DFT-HSE06 predicts that the (001) surface of Pt1 Si2 Zr1 (Cmcm, No. 63) (d_slab = 3.9 Å) (remark: doubtful: it includes the strain energy of another functional's geometry) has an E_surf of 1.69 J/m^2.
DFT (LDA) gives YAgS2 (C2/m) (remark: doubtful: it includes the strain energy of another functional's geometry) a formation enthalpy of -1.41 eV/atom.
WC gives the (110) surface of Al2 Ge1 S1 (I-42d, No. 122) (d_slab = 5.9 Å) (remark: doubtful: it includes the strain energy of another functional's geometry) an E_surf of 0.75 J/m^2.
DFT-r2SCAN gives neutral antisite yttrium on the sodium sublattice in Co1 Na1 O6 W1 Y1 (P21, No. 4) (40-atom supercell) an average outward breathing displacement of the defect's nearest neighbours of -0.096 Å and a largest host-atom relaxation distance of 0.162 Å.
DFT (LDA) predicts that the (110) surface of Ca4 Sr3 Zn1 (P4/mmm, No. 123) (d_slab = 8.2 Å) has a calculated Eg of 0.00 eV.
DD-RSH-CAM predicts that a neutral S vacancy (next to 1 Ga and 2 In) in InGaSTe (Pm) (32-atom cell) has a calculated largest Eg near the Fermi energy of 0.838 eV and a calculated energy gap between occupied and unoccupied states of 0.838 eV.
DFT (LDA) predicts that Mo2Ir3Co3 (P-6m2) has a DOS near EF (about ±0.4 eV) of 0.906 states/eV per atom, a spin polarisation near the Fermi level of 1.73 % and a largest local magnetic moment (spin contribution) of 0.393 μB.
DFT-PBEsol gives a neutral hafnium vacancy in C1 Hf1 Ti2 (Cmmm, No. 65) (36-atom supercell) a DOS near EF (about ±0.4 eV) of 0.927 states/eV per atom.
rev-vdW-DF2 gives neutral antisite antimony on the aluminum sublattice (next to 4 Sb) in ordered AlP0.4Sb0.6 (Imm2, No. 44) (30-atom supercell) a calculated energy gap between occupied and unoccupied states of 0.000 eV.
DFT (LDA) predicts that the (110) surface of W2MoCo3 (Pmm2) (8.5 Å film) has a work function φ of 5.16 eV.
DFT (LDA) gives Bi1 Sb5 Se6 Te3 (P1, No. 1) a calculated largest Eg near the Fermi energy of 0.362 eV and a calculated energy gap between occupied and unoccupied states of 0.362 eV.
DFT-HSE06 gives Se5 Te1 Zn6 (C2, No. 5) an energy at which optical absorption first reaches 10 per micrometre of 3.272 eV, a 589 nm reflectivity of 26.48 %, an index of refraction at 589 nm of 3.116, an extinction coefficient at 589 nm of 0.107, an index of refraction at 193 nm of 2.048 and an extinction coefficient at 193 nm of 2.506.
DFT-r2SCAN predicts that neutral antisite magnesium on the germanium sublattice (8-fold site) in Ba1 Ge3 Mg4 (P4/mmm, No. 123) (32-atom supercell) has a DOS near EF (about ±0.4 eV) of 0.209 states/eV per atom.
PET-OMat-S (machine-learned potential) predicts that the (110) surface of Al5 Ni4 Ti1 (P4/mmm, No. 123) (d_slab = 4.0 Å) has an E_surf of 1.60 J/m^2.
DFT-r2SCAN gives arsenic replacing silicon in P1 Si1 Te2 Y4 (P2/m, No. 10) (1 in every 4 substituted) a substitution energy E_sub of -1.80 eV.
HISS+SOC gives the (100) surface of Al1 Cu2 In1 Te4 (I-4, No. 82) (d_slab = 15.2 Å) an E_vac − E_CBM of 3.45 eV.
DFT-r2SCAN predicts that Al substituting for Fe in L12 FePd3 (Pm-3m) (25% Al) has a DOS near EF (about ±0.4 eV) of 0.668 states/eV per atom, a spin polarisation near the Fermi level of -29.88 %, a net spin magnetization integrated over the cell of 13.43 μB and a largest local magnetic moment (spin contribution) of 3.567 μB.
DFT-HSE06 gives lithium replacing copper (site 1 of 4) in zeta-Cu10Sn3 (P63/m, No. 176) (1 in every 20 substituted) a substitution energy E_sub of -0.74 eV.
DFT-HSE06 gives β-KP2SbSe6 an a-axis lattice constant of 6.975 Å, a cell length b of 8.268 Å and a c-axis length of 10.28 Å.
HISS gives Mo4 Nb5 Ta1 W4 (Amm2, No. 38) (remark: doubtful: it includes the strain energy of another functional's geometry) a ΔE_mix vs. Fmmm Ta3W2Mo2 and Fmmm Nb3W2Mo2 of 0.481 meV per atom.
DFT (LDA) gives the (110) surface of Al4 Cu2 Ti3 (C2/m, No. 12) (d_slab = 11.2 Å) (remark: doubtful: it includes the strain energy of another functional's geometry) an E_surf of 2.32 J/m^2.
DFT-PBEsol predicts that a neutral oxygen vacancy in a sheet of Ca1 Cl1 O1 (24-atom supercell) has an E_vac − E_CBM of 4.26 eV.
DFT-HSE06 gives antimony replacing silicon (site 5 of 5) in ordered RuGe0.125Si0.875 (P4/mmm, No. 123) (dopant: Sb, 7.14%) a DOS near EF (about ±0.4 eV) of 0.120 states/eV per atom.
vdW-DF-cx gives Li substituting for Au (5-fold site) in Ba2Au3CuAs4 (C222) (1 in 9) a DOS near EF (about ±0.4 eV) of 0.365 states/eV per atom.
MACE-MPA-0 (machine-learned potential) gives Al4 As2 B3 Ga3 P8 (Cm, No. 8) a Hill shear modulus of 40.11 GPa, an aggregate Young's modulus Y (VRH) of 104.2 GPa, a maximum phonon frequency at Γ (simulation cell) of 495.9 cm^-1, a ΔE_mix vs. R3m Al2Ga3P4As and R3m Al2B3P4As of 60.80 meV per atom, a ν (Hill average) of 0.298 and a HV (empirical estimate) of 6.056 GPa.
HISS gives a freestanding sheet of Cr1 S2 (R3m, No. 160) (2-layer) an IP of 6.48 eV.
TASK gives silver replacing bismuth in Bi2 O12 S3 (C2/c, No. 15) (1 in every 4 substituted) a calculated largest Eg near the Fermi energy of 5.049 eV and a calculated energy gap between occupied and unoccupied states of 0.323 eV.
DFT-r2SCAN predicts that Fe2 Nb2 O7 (C2/m, No. 12) has a largest local magnetic moment (spin contribution) of 3.560 μB.
BEEF-vdW gives lead replacing indium (next to 4 As) in Al5 As5 In2 P2 (Cm, No. 8) (1 in every 6 substituted) a calculated largest Eg near the Fermi energy of 0.615 eV and a calculated energy gap between occupied and unoccupied states of 0.000 eV.
DFT-PBEsol predicts that O12 Ta2 Y5 (C2/m, No. 12) has a DOS near EF (about ±0.4 eV) of 0.065 states/eV per atom.
PBEsol+DMFT gives neutral antisite selenium on the copper sublattice (site 2 of 3) in Cu6 Mn1 Se8 W1 (P-4m2, No. 115) (32-atom supercell) a largest local d moment surviving at long times in the paramagnet of 4.192 μB and a maximum equal-time d-shell moment of 4.305 μB.
DFT-r2SCAN gives the (10-10) surface of Hf1 Mo1 Si1 (P-62m, No. 189) (d_slab = 12.1 Å) a work function φ of 4.10 eV.